Calculated properties

With DD-PBE0 on HSE06 geometries, we obtain for substitutional manganese on the aluminum site (Mn<sub>Al</sub>) in AlN (aluminum nitride) (charge 0, spin 2, about C3v symmetry, nucleus: Al with 4 N at 1.89 to 1.92 Å, 4.93 Å from the atom with the most spin) a ²⁷Al quadrupolar coupling constant of 2.79 MHz and an integrated spin magnetization in the atom's Voronoi volume of 0.000 electrons.

With HSE, we obtain for Ca on Al's site next to N on O's site in α-Al2O3 (R-3c) (charge -1, spin 1/2, about C1 symmetry, nucleus: Al with 1 N at 1.86 Å and 5 O at 1.87 to 2.01 Å, 1.86 Å from the atom with the most spin) a ²⁷Al quadrupolar coupling constant of -9.43 MHz, an asymmetry parameter η of 0.24, an integrated spin magnetization in the atom's Voronoi volume of 0.000 electrons, a spin-up minus spin-down s occupation in the atom's PAW sphere of -0.004 electrons, a p-projected spin magnetization within the atom's PAW sphere of -0.005 electrons and an integrated d spin density inside the atomic PAW sphere of 0.002 electrons.